Calculated properties

## sodium–argon neutral-atom pair in isolation, lowest electronic state found, spin-unrestricted
scalar-relativistic r2SCAN results
number of spin-up minus spin-down electrons with the atoms 1.1 Å apart: 1
number of spin-up minus spin-down electrons with the atoms 1.2 Å apart: 1
number of spin-up minus spin-down electrons with the atoms 1.3 Å apart: 1
number of spin-up minus spin-down electrons with the atoms 1.4 Å apart: 1
number of spin-up minus spin-down electrons with the atoms 1.5 Å apart: 1
number of spin-up minus spin-down electrons with the atoms 1.6 Å apart: 1

## an isolated pair of neutral Kr and Au atoms, lowest electronic state found, spin-unrestricted
scalar-relativistic r2SCAN results
number of spin-up minus spin-down electrons with the atoms 1.4 Å apart: 1
number of spin-up minus spin-down electrons with the atoms 1.5 Å apart: 1
number of spin-up minus spin-down electrons with the atoms 1.6 Å apart: 1
number of spin-up minus spin-down electrons with the atoms 1.8 Å apart: 1
number of spin-up minus spin-down electrons with the atoms 2 Å apart: 1
number of spin-up minus spin-down electrons with the atoms 2.2 Å apart: 1

## manganese–iodine neutral-atom pair in isolation, lowest electronic state found, spin-unrestricted
scalar-relativistic r2SCAN results
number of spin-up minus spin-down electrons with the atoms 0.3 Å apart: 0.00
number of spin-up minus spin-down electrons with the atoms 0.35 Å apart: 2
number of spin-up minus spin-down electrons with the atoms 0.4 Å apart: 2
number of spin-up minus spin-down electrons with the atoms 0.45 Å apart: 2
number of spin-up minus spin-down electrons with the atoms 0.5 Å apart: 2
number of spin-up minus spin-down electrons with the atoms 0.6 Å apart: 2

## selenium–rhodium neutral-atom pair in isolation, lowest electronic state found, spin-unrestricted
scalar-relativistic r2SCAN results
number of spin-up minus spin-down electrons with the atoms 1.4 Å apart: 3
number of spin-up minus spin-down electrons with the atoms 1.5 Å apart: 1
number of spin-up minus spin-down electrons with the atoms 1.6 Å apart: 1
number of spin-up minus spin-down electrons with the atoms 1.8 Å apart: 3
number of spin-up minus spin-down electrons with the atoms 2 Å apart: 3